First-principles data

We ran SevenNet-l3i5 (machine-learned potential) on La2Se2HF (space group P-6m2) and found that its single-crystal elastic constant C44 is 36.87 GPa, its Poisson's ratio νH in the Hill approximation is 0.276, its polycrystalline P-wave velocity is 4.539 km s⁻¹, its polycrystalline shear wave velocity is 2.526 km s⁻¹ and its θD from elastic constants is 305.3 K. We ran PET-MAD-S 1.6 (machine-learned potential) on ordered In0.5Ga0.5P0.25Sb0.75 (space group P3m1) and found that its single-crystal elastic constant C44 is 21.03 GPa, its Poisson's ratio νH in the Hill approximation is 0.285, its estimated Vickers hardness (empirical correlation) is 3.667 GPa, its polycrystalline P-wave velocity is 3.890 km s⁻¹, its polycrystalline shear wave velocity is 2.132 km s⁻¹ and its θD from elastic constants is 228.4 K. When Mg5Ni (space group P4/mmm) is calculated with EAM (force field) (remark: doubtful: it relaxed to a cell whose proportions differ from the given one's by over 8%), the single-crystal elastic constant C44 is 28.17 GPa, the Poisson's ratio νH in the Hill approximation is 0.311, the polycrystalline P-wave velocity is 5.473 km s⁻¹, the polycrystalline shear wave velocity is 2.868 km s⁻¹ and the θD from elastic constants is 347.5 K. When In2AlNP2 (space group P3m1) is calculated with GGA-PBEsol, the single-crystal elastic constant C44 is 30.53 GPa, the Poisson's ratio νH in the Hill approximation is 0.316, the estimated Vickers hardness (empirical correlation) is 5.428 GPa, the polycrystalline P-wave velocity is 5.396 km s⁻¹, the polycrystalline shear wave velocity is 2.799 km s⁻¹ and the θD from elastic constants is 343.2 K. We ran GGA-PBEsol on RbMoSO6 (space group P312) (remark: doubtful) and found that its single-crystal elastic constant C44 is 13.59 GPa, its Poisson's ratio νH in the Hill approximation is 0.325, its polycrystalline P-wave velocity is 5.121 km s⁻¹, its polycrystalline shear wave velocity is 2.609 km s⁻¹ and its θD from elastic constants is 356.2 K. We ran GGA-PBEsol on Na3TaSSe3 (space group R3m) and found that its single-crystal elastic constant C44 is 6.37 GPa, its highest Γ-point phonon frequency of the simulation cell is 419.4 cm-1, its Poisson's ratio νH in the Hill approximation is 0.316, its polycrystalline P-wave velocity is 2.237 km s⁻¹, its polycrystalline shear wave velocity is 1.162 km s⁻¹ and its θD from elastic constants is 109.9 K. We ran GGA-PBEsol on CaAgRhH6 (space group F-43m) and found that its single-crystal elastic constant C44 is 36.03 GPa, its Poisson's ratio νH in the Hill approximation is 0.283, its polycrystalline P-wave velocity is 4.571 km s⁻¹, its polycrystalline shear wave velocity is 2.512 km s⁻¹ and its θD from elastic constants is 398.7 K. When MgYFe4 (space group F-43m) is calculated with GGA-PBEsol, the single-crystal elastic constant C44 is 74.54 GPa, the largest atomic spin magnetic moment is 1.783 Bohr magnetons, the Poisson's ratio νH in the Hill approximation is 0.242, the polycrystalline P-wave velocity is 5.409 km s⁻¹, the polycrystalline shear wave velocity is 3.155 km s⁻¹ and the θD from elastic constants is 431.2 K. When Ti2WAl (space group P4/mmm) is calculated with PET-OMat-S (machine-learned potential), the single-crystal elastic constant C44 is 79.35 GPa, the Poisson's ratio νH in the Hill approximation is 0.283, the polycrystalline P-wave velocity is 5.464 km s⁻¹, the polycrystalline shear wave velocity is 3.004 km s⁻¹ and the θD from elastic constants is 393.3 K. When Ta3ZrTi2N6 (space group P4/mmm) is calculated with PET-OMat-S (machine-learned potential), the single-crystal elastic constant C44 is 87.40 GPa, the Poisson's ratio νH in the Hill approximation is 0.311, the polycrystalline P-wave velocity is 6.514 km s⁻¹, the polycrystalline shear wave velocity is 3.409 km s⁻¹ and the θD from elastic constants is 515.7 K. When ordered RbCd0.5Zn0.5As (space group P-6m2) is calculated with BEEF-vdW, the single-crystal elastic constant C44 is 11.28 GPa, the Poisson's ratio νH in the Hill approximation is 0.236, the polycrystalline P-wave velocity is 3.288 km s⁻¹, the polycrystalline shear wave velocity is 1.934 km s⁻¹ and the θD from elastic constants is 199.1 K. We ran PET-MAD-S 1.6 (machine-learned potential) on Ca2SnS3 (space group P-3m1) and found that its single-crystal elastic constant C44 is 46.87 GPa, its Poisson's ratio νH in the Hill approximation is 0.241, its polycrystalline P-wave velocity is 5.617 km s⁻¹, its polycrystalline shear wave velocity is 3.282 km s⁻¹ and its θD from elastic constants is 376.0 K. We ran GGA-PBEsol on Ga7PAs5Sb (space group R3m) and found that its single-crystal elastic constant C44 is 36.47 GPa, its Poisson's ratio νH in the Hill approximation is 0.251, its estimated Vickers hardness (empirical correlation) is 6.047 GPa, its polycrystalline P-wave velocity is 4.807 km s⁻¹, its polycrystalline shear wave velocity is 2.771 km s⁻¹ and its θD from elastic constants is 321.7 K. When V5MoSi2 (space group P-4m2) is calculated with GGA-PBEsol, the single-crystal elastic constant C44 is 94.64 GPa, the Poisson's ratio νH in the Hill approximation is 0.301, the polycrystalline P-wave velocity is 7.341 km s⁻¹, the polycrystalline shear wave velocity is 3.918 km s⁻¹ and the θD from elastic constants is 556.2 K. When CsCuTe (space group P-6m2) is calculated with PET-OMat-S (machine-learned potential), the single-crystal elastic constant C44 is 10.85 GPa, the Poisson's ratio νH in the Hill approximation is 0.238, the polycrystalline P-wave velocity is 2.967 km s⁻¹, the polycrystalline shear wave velocity is 1.740 km s⁻¹ and the θD from elastic constants is 176.7 K. When Y4CS3 (space group I4/mmm) is calculated with PET-OMAD-S (machine-learned potential), the single-crystal elastic constant C44 is 40.00 GPa, the Poisson's ratio νH in the Hill approximation is 0.237, the polycrystalline P-wave velocity is 5.932 km s⁻¹, the polycrystalline shear wave velocity is 3.485 km s⁻¹ and the θD from elastic constants is 427.8 K. We ran MACE-MPA-0 (machine-learned potential) on NbW6 (space group R-3m) and found that its single-crystal elastic constant C44 is 156.2 GPa, its Poisson's ratio νH in the Hill approximation is 0.325, its polycrystalline P-wave velocity is 5.561 km s⁻¹, its polycrystalline shear wave velocity is 2.833 km s⁻¹ and its θD from elastic constants is 372.8 K. When LiBiCl6 (space group P312) is calculated with PET-MAD-S 1.6 (machine-learned potential), the single-crystal elastic constant C44 is 3.53 GPa, the Poisson's ratio νH in the Hill approximation is 0.292, the polycrystalline P-wave velocity is 2.698 km s⁻¹, the polycrystalline shear wave velocity is 1.463 km s⁻¹ and the θD from elastic constants is 165.6 K. We ran PET-OMAD-S (machine-learned potential) on CsNaCdSe2 (space group I-4m2) and found that its single-crystal elastic constant C44 is 8.71 GPa, its Poisson's ratio νH in the Hill approximation is 0.259, its polycrystalline P-wave velocity is 2.776 km s⁻¹, its polycrystalline shear wave velocity is 1.584 km s⁻¹ and its θD from elastic constants is 169.3 K. We ran PET-MAD-S 1.6 (machine-learned potential) on LiHg2TlS4 (space group I-42m) and found that its single-crystal elastic constant C44 is 23.01 GPa, its Poisson's ratio νH in the Hill approximation is 0.351, its polycrystalline P-wave velocity is 3.199 km s⁻¹, its polycrystalline shear wave velocity is 1.533 km s⁻¹ and its θD from elastic constants is 175.5 K. When Al4NP2As (space group R3m) is calculated with PET-OMat-S (machine-learned potential), the single-crystal elastic constant C44 is 37.25 GPa, the Poisson's ratio νH in the Hill approximation is 0.309, the estimated Vickers hardness (empirical correlation) is 5.729 GPa, the polycrystalline P-wave velocity is 6.921 km s⁻¹, the polycrystalline shear wave velocity is 3.637 km s⁻¹ and the θD from elastic constants is 456.0 K. When CaHfN2 (space group I41/amd) is calculated with GGA-PBEsol, the single-crystal elastic constant C44 is 43.80 GPa, the Poisson's ratio νH in the Hill approximation is 0.289, the polycrystalline P-wave velocity is 6.078 km s⁻¹, the polycrystalline shear wave velocity is 3.312 km s⁻¹ and the θD from elastic constants is 472.3 K. When CaHgBr2 (space group R-3m) is calculated with PET-OMat-S (machine-learned potential), the single-crystal elastic constant C44 is 0.61 GPa, the Poisson's ratio νH in the Hill approximation is 0.258, the polycrystalline P-wave velocity is 1.460 km s⁻¹, the polycrystalline shear wave velocity is 0.834 km s⁻¹ and the θD from elastic constants is 79.61 K. When CaLiZrIn (space group F-43m) is calculated with optB88-vdW, the single-crystal elastic constant C44 is 41.02 GPa, the Poisson's ratio νH in the Hill approximation is 0.255, the polycrystalline P-wave velocity is 4.508 km s⁻¹, the polycrystalline shear wave velocity is 2.587 km s⁻¹ and the θD from elastic constants is 296.2 K. When CrMoCo8 (space group P4/m) is calculated with PET-OMat-S (machine-learned potential), the single-crystal elastic constant C44 is 154.2 GPa, the Poisson's ratio νH in the Hill approximation is 0.235, the polycrystalline P-wave velocity is 5.697 km s⁻¹, the polycrystalline shear wave velocity is 3.354 km s⁻¹ and the θD from elastic constants is 495.0 K. When HfTaB4 (space group P6/mmm) is calculated with PET-OMAD-S (machine-learned potential), the single-crystal elastic constant C44 is 233.8 GPa, the Poisson's ratio νH in the Hill approximation is 0.181, the polycrystalline P-wave velocity is 6.523 km s⁻¹, the polycrystalline shear wave velocity is 4.069 km s⁻¹ and the θD from elastic constants is 634.1 K. When LiTiIrSn (space group F-43m) is calculated with DFT-LDA, the single-crystal elastic constant C44 is 106.6 GPa, the Poisson's ratio νH in the Hill approximation is 0.304, the polycrystalline P-wave velocity is 5.239 km s⁻¹, the polycrystalline shear wave velocity is 2.782 km s⁻¹ and the θD from elastic constants is 375.9 K. We ran SevenNet-0 (machine-learned potential) on ordered ZnSe0.25Te0.75 (space group P4/mmm) and found that its single-crystal elastic constant C44 is 11.30 GPa, its Poisson's ratio νH in the Hill approximation is 0.357, its polycrystalline P-wave velocity is 3.338 km s⁻¹, its polycrystalline shear wave velocity is 1.573 km s⁻¹ and its θD from elastic constants is 185.6 K. We ran SevenNet-l3i5 (machine-learned potential) on Sc3Al4Ge2 (space group P-62m) and found that its single-crystal elastic constant C44 is 32.54 GPa, its Poisson's ratio νH in the Hill approximation is 0.331, its polycrystalline P-wave velocity is 5.558 km s⁻¹, its polycrystalline shear wave velocity is 2.797 km s⁻¹ and its θD from elastic constants is 355.4 K. When BeCN2 (space group I-4m2) is calculated with PET-OMat-S (machine-learned potential), the single-crystal elastic constant C44 is 11.53 GPa and the Poisson's ratio νH in the Hill approximation is 0.356. When Ta3W2Ni (space group P4/mmm) is calculated with SevenNet-l3i5 (machine-learned potential), the single-crystal elastic constant C44 is 71.07 GPa, the Poisson's ratio νH in the Hill approximation is 0.391, the polycrystalline P-wave velocity is 4.382 km s⁻¹, the polycrystalline shear wave velocity is 1.855 km s⁻¹ and the θD from elastic constants is 246.3 K. We ran GGA-PBEsol on Ti6CuTe2 (space group P-62m) and found that its single-crystal elastic constant C44 is 65.70 GPa, its Poisson's ratio νH in the Hill approximation is 0.288, its polycrystalline P-wave velocity is 5.718 km s⁻¹, its polycrystalline shear wave velocity is 3.122 km s⁻¹ and its θD from elastic constants is 402.1 K.